| crystal | symmetry | system | theory | remark | result |
|---|---|---|---|---|---|
| layered hexagonal (held flat) AlN with P on 4.17% of the anion sites | - | stress-free, Al48P2N46 cell | PBEsol | not checked against measurements | relative energy (wurtzite phase = 0) 254.8 meV per formula unit |
| interstitial H in amorphous Al-Sn-Zn-O with an Al:Sn:Zn atomic ratio of 1:2:4 | - | Sn-bound H in charge state -1, bond length 1.76 Å, min. H···O separation 2.60 Å | r2SCAN | a learned potential made the glass; this method's wavenumbers just missed their lab check | highest harmonic wavenumber of H 1719 cm⁻¹; q_Bader(H) -0.41 e |
| theta-aluminium oxide | - | oxygen divacancy (VO–VO), charge -1, spin 1/2, on the O site with 3 Al at a mean 1.83 Å and the O site with 3 Al at a mean 1.79 Å, about C1 symmetry, nucleus: O with 3 Al at 1.79 to 1.87 Å, 4.2 Å from the atom with the most spin | HSE06 | - | ¹⁷O A-tensor eigenvalue of smallest magnitude -35.3 MHz; intermediate-magnitude principal value of the ¹⁷O hyperfine tensor -35.8 MHz; ¹⁷O A-tensor eigenvalue of largest magnitude -44.3 MHz; core spin-polarisation contribution to A_iso(¹⁷O) 1.39 MHz |
| bixbyite indium sesquioxide | Ia-3, #206 | vacancy-N pair (VO–NO), total spin moment of 1 μB in the +2 charge state and 0 μB in the +1 charge state, with a metastable structure in the +1 charge state | r2SCAN | one charge is never the lowest (negative U) | generalized coordinate change ΔQ, charge states +2/+1 3.03 amu^½ Å; max. atomic displacement, +2/+1 0.31 Å |
| amorphous 5:1:3 indium-gallium-zinc oxide | - | O atom (bonded to 2 In and 1 Ga; 2.39 Å from the defect) at interstitial H (charge -1; as a hydroxyl; nearest metals In at 2.5 Å, In at 2.6 Å, In at 2.6 Å, Ga at 2.7 Å and Zn at 3.0 Å) | LAK on r2SCAN geometries | such values missed their lab check; a learned potential made the glass; it may ionize in a larger cell; metals trap two of the electrons, and in HSE06 such forms are almost never as stable as charge +1 | oxygen-17 quadrupolar coupling C_Q 5.16 MHz |
| gallium(III) phosphide (GaP) | F-43m, #216 | primary Ga recoil, individual trajectory, 144-atom cell, T = 0 K, struck atom bound to 4 P atoms and given 18.8 eV of kinetic energy, directed about 3° from [100] and 53° from the direction of a bonding partner, P atom 4.2 Å forward along the recoil axis at a lateral offset of 1.8 Å | r2SCAN molecular dynamics | - | instantaneous KE of the primary recoil (t = 654.04 fs) 0.03 eV |
| amorphous indium zinc oxide with an atomic In:Zn ratio of 5:1 | - | In atom (bonded to 6 O; 3.27 Å from the defect) at an O vacancy (charge +2; the missing O was bonded to 4 In; nearest metals In at 2.0 Å, In at 2.5 Å, In at 2.9 Å, In at 3.0 Å and Zn at 3.2 Å) | r2SCAN | such values missed their lab check, which had only other elements; a learned potential made the glass; includes a lasting rearrangement of the glass | indium-115 quadrupolar coupling C_Q 177 MHz; electric field gradient asymmetry parameter 0.55 |
| clean MgO(100) surface | - | ligand transfer O* + SiF4 → O-SiF3* + F*, which hands F to a top Mg atom (originally bonded to 5 O), 1.41 nm² surface cell | RPBE//r2SCAN+rVV10 | not checked against measurements; a higher saddle may lie on the way; a lower path may exist; includes a rearrangement of the surface; the saddle covers only a later part of the step; the saddle covers only part of the step; the saddle may be that of another motion | activation energy of the reverse reaction -0.05 eV |
| reaction Ni(CH2CHCH2)(Cp)* → Ni(Cp)* + CH2CHCH2* on Al/Ni-terminated NiAl(110) precovered with 4.3 C2H5 per nm² | - | surface cell area 0.94 nm² | harmonic transition-state theory on RPBE//rev-vdW-DF2 | the layer rearranges into a higher form than its reference, and a lower one may exist; DFT didn't follow the whole path; may be too fast, as any rise to the separated fragments isn't counted; the reactant is unbound in this method, so this means little | log10(kf/s⁻¹) at 200 °C -18.8; log10(kf/s⁻¹) at 300 °C -13.4; log10(kf/s⁻¹) at 400 °C -9.6 |
| GaN(11-20) clean surface | - | neutral Ca atom on Ga's site, 1.14 nm² surface cell | RPBE//r2SCAN+rVV10 | r2SCAN+rVV10 missed its lab check | segregation energy from the fifth to the second atomic layer (negative if favourable) -0.42 eV; relative energy of the impurity in the third vs. the fifth atomic layer (negative if the third is more stable) -0.24 eV; E_seg(5→4) (negative = favourable) 0.02 eV |
| (100) HfF4 | - | ligand transfer F* + AlCl(CH3)2 → Cl* + AlF(CH3)2, which hands Cl to a top Hf atom (originally bonded to 6 F; already with 1 Cl in place of as many F), 1.52 nm² surface cell | r2SCAN+rVV10 | - | zero-point correction to the adsorption energy before reaction 0.06 eV; ΔE_ZPE for the reaction, from isolated reactants to isolated products 0.00 eV |
| α-AlF3(01-12) with a single AlF3 ad-unit | - | reaction Al(acnac)2* + F* + Hacnac(g) → Al(acnac)3* + HF(g) (acnac = 4-iminopent-2-en-2-olate) at the added Al atom (originally bonded to 5 F), 1.92 nm² surface cell | r2SCAN+rVV10 | not checked against measurements; a state may be metastable; crowded by its periodic images | reaction energy for uptake of the ligand -0.28 eV |
| near-interface Ga-O bond (regular, non-defective) in the Al2O3/In0.5Ga0.5As(110) stack | - | 0.0 Å into the amorphous Al2O3 from interface 1, the upper (110) face of In0.5Ga0.5As against Al2O3, total charge 0, reaction: Ga-O + H2 → Ga-H + H-O | HSE06 | one path at one site in one model; not checked against measurements | energy barrier from the initial state to the transition state 0.60 eV; reverse reaction barrier 0.36 eV; reaction energy ΔEr (EFS − EIS) 0.24 eV |
| AlN(0001), with three F for every four top Al atoms | - | C atom (bonded to 3 H and C) of intact adsorbed EtSH, coverage 1.00 per nm² | PBEsol ΔSCF on r2SCAN+rVV10 geometries | its lab check passed, but had no case like this; the slab has an unscreened polarization field; the slab's own field lowers the top's lines by roughly 0.55 eV against the substrate's; a bond of the surface opens | C 1s binding energy (referenced to the vacuum level of the adsorbate-free surface, calibrated to one measured line) 291.37 eV |
| *Hf(NH2)F → *Hf(NH)F + *H on the Hf/N-terminated HfN(100) facet | - | - | harmonic transition-state theory on r2SCAN+rVV10//rev-vdW-DF2 | the same calculation in rev-vdW-DF2 missed its lab check on barriers; the barrier may be too low, as DFT didn't follow the whole path | log10(kf/s⁻¹) at 200 °C 5.0; log10(kf/s⁻¹) at 300 °C 6.4; log10(kf/s⁻¹) at 400 °C 7.4; lg(k_rev/s⁻¹) at 300 °C, site-normalised, unit coverages 0.3 |
| C | Fd-3m | W on C's site, net spin 1 μB at charge -1 and 0 μB at charge -2, in a metastable form at charge -1 | DD-r2SCAN | - | (1-/2-) charge transition level above the VBM 3.40 eV; (1-/2-) charge transition level below the CBM 2.18 eV |
| aqueous conversion of [Fe(C7H4O3)(H2O)4]⁺ (octahedral, sextet, ligand bound by 1 carboxyl O and 1 phenolic O) to [Fe(C7H5O3)(OH)(H2O)4]⁺ (octahedral, sextet, ligand bound by 1 carboxyl O, protonated at phenolic O) | - | balanced by liquid water; ligand, in any protonation state: salicylate | r2SCAN-D4/SMD//B3LYP-D4 with no outer waters | not checked against measurements | standard Gibbs energy change (ΔG°, 25 °C) 19.3 kJ/mol |
| monoclinic hafnium dioxide | P21/c, #14 | Zr-S pair (ZrHf–SO), charge-state-specific ground-state geometry | r2SCAN | the supercell may bias an open shell's anisotropy; not checked against measurements | min eig(Pij), elastic dipole tensor, q = -1, EF − E_VBM = 0 (positive for expansion) 2.4 eV; intermediate principal double-force moment of the defect (elastic dipole, positive = expansive), charge -1, Fermi level at the top of the valence band 12.4 eV; largest principal value of the elastic dipole tensor in charge state -1 with the Fermi level at the VBM (positive for lattice expansion) 22.9 eV |
| zinc-blende ZnS | - | Li interstitial defect (Li_i), in the lowest-energy configuration along its migration path | HSE06 | not checked against measurements | elastic dipole P at charge +1, Fermi level at the valence band maximum, with Pij = P δij (positive for expansion of the host) 5.0 eV |
| hafnium orthosilicate (HfSiO4) | I41/amd, #141 | La-La pair (LaHf–LaHf), charge 0, spin 1, about C1 symmetry, nucleus: La with 8 O at 2.26 to 2.48 Å, part of the defect, 4.83 Å from the atom with the most spin | HSE06 | the defect's images may have set the spin's place | spin density integrated over the atom's Voronoi cell 0.012 electrons; atomic s spin population ρs (PAW sphere) 0.002 electrons; integrated p spin density inside the atomic PAW sphere 0.020 electrons; integrated d spin density inside the atomic PAW sphere -0.010 electrons; f-electron spin density integrated over the atomic PAW sphere 0.001 electrons |
| zinc-blende SiGe | F-43m | C on Si's site next to a vacancy of Si, an ordered alloy, charge +1, Cs symmetry, local vibrational mode: the highest of 3 | r2SCAN | the cell may be too small; may depend on the cell's size and k-points | harmonic isotope shift ν(¹³C) − ν(¹²C) for substitution of the defect C atom -19.9 cm⁻¹ |
| In dangling bond with two As and one O back bonds near the interface between HfO2 and In-terminated InAs(001) | - | 0.3 Å into the InAs from interface 1, the upper cation-terminated (001) face of InAs against HfO2, total charge +1, reaction: In-H → bare In + H in a nearby bond | r2SCAN | one path at one site in one model; the bonds that change differ from those named; not checked against measurements | reverse reaction barrier 0.36 eV |
| amorphous In-Ga-Zn oxide (In:Ga:Zn = 1:3:6) | - | O atom (bonded to 2 Ga and 1 Zn; 2.75 Å from the defect) at interstitial H (charge +1; as a hydroxyl; nearest metals Ga at 2.4 Å, Ga at 2.5 Å, Zn at 2.8 Å, In at 3.4 Å and Zn at 3.5 Å) | HSE06 on r2SCAN geometries | such values missed their lab check; a learned potential made the glass | oxygen-17 quadrupolar coupling C_Q 5.30 MHz |
| clean Ge(100)-p(2×2) with buckled dimers | - | N atom (bonded to 2 C and Si) of intact adsorbed SiH(NMe2)3, adsorbed at an areal density of 0.78/nm² | HSE06 ΔSCF on r2SCAN+rVV10 geometries | its lab check passed, but had no case like this | N 1s binding energy (referenced to the vacuum level of the adsorbate-free surface, calibrated to one measured line) 404.81 eV |
| diffusion of subsurface H toward the W(110) surface | - | 9 H adatoms per cell (15.8 nm⁻²), the most weakly bound one resurfacing from its preferred site at most 2.15 Å deep to its preferred surface site while the rest remain adsorbed | rev-vdW-DF2 | not checked against measurements; metastable, as a structure with another adatom moved lies lower; the saddle leads to a state with another adatom moved; not the effective barrier, as the route passes a lower minimum that would trap the atom | transition-state energy relative to the initial state, excluding zero-point energy 0.08 eV |
| wurtzite zinc(II) oxide | - | vacancy-Ag pair (VZn–AgZn), charge +1, spin 1, about C1 symmetry, nucleus: O with 3 Zn at 2.01 Å, with the most spin | r2SCAN on HSE06 geometries | the ground state is unsure; in a test radical the isotropic part was over 25% off the all-electron value | isotropic ¹⁷O HFCC -36.5 MHz; axial component of the ¹⁷O hyperfine tensor, (A∥ − A_iso)/2 -43.0 MHz |
| Al vacancy near the SiO2/Al0.25Ga0.75N interface, polar faces of Al0.25Ga0.75N | - | 5.8 Å into the Al0.25Ga0.75N from interface 1, the metal face, (0001), of Al0.25Ga0.75N against SiO2, site bonded to 4 N | HSE06 | one site in one model; the defect moves or rebonds away from this site; not converged with the cell's size; an unsure charge correction; this method missed its lab check | effective correlation energy U for defect charge q = +3 1.03 eV |
| strontium and tantalum co-doped HfO2, monoclinic P21/c polymorph, 3.12% and 6.25% of cation sites respectively | - | zero stress, one Hf29Ta2SrO64 special quasirandom structure (SQS) | LDA | not checked against measurements | mean electronic dielectric constant 5.04 |
| solid Gd(hmds)(C5Me5)2 | - | molecular crystal, space group P-3, 6 formula units per primitive cell, hypothetical packing copied from the La analogue | rev-vdW-DF2 | - | average Gd–N bond length 2.285 Å; average Gd–C bond length 2.728 Å; shortest intermolecular d(C···H) 2.58 Å; shortest intermolecular hydrogen–hydrogen contact distance 2.12 Å; shortest intermolecular carbon–carbon contact distance 3.45 Å |
| gas-phase reaction AlH2(SiH3) → AlH + SiH4 | - | - | transition-state theory on ωB97M-V//PBE0-D3(BJ) | not checked against measurements | log10(k∞/s⁻¹) at 400 °C -1.2 |
| amorphous In3GaZn2O8 capped with amorphous Al2O3 | - | Ga atom (bonded to 4 O at 1.85 to 1.92 Å; 4.8 Å from the defect's centre; 1.2 Å into the amorphous In3GaZn2O8 from the interface) at an O vacancy with added H (charge +3; 1.2 Å into the amorphous In3GaZn2O8 from the interface) in a stack | HSE06 ΔSCF | atoms' shifts narrowly missed their lab check; one small model of the interface; includes a wider rearrangement of the stack; atoms move off their sites; the passivant doesn't stay bonded at the defect | Ga 2p BE shift vs. the same atom without the defect 0.29 eV |
| reaction Rh(EtCp)(cod)* → Rh(cyclo[CCH2CH2CHCHCH2CH2CH])(EtCp)* + H* on Rh(211) precovered with 11.2 H per nm² | - | 1.78 nm² cell, cod: 1,5-cyclooctadiene | rev-vdW-DF2 | this method missed its lab check on clean surfaces' barriers; an adsorbate's ring lies on the surface, and has nearly left its metal; the barrier may be too high, as the path starts above the reactants' lowest state | activation energy from the adsorbed reactant 0.73 eV |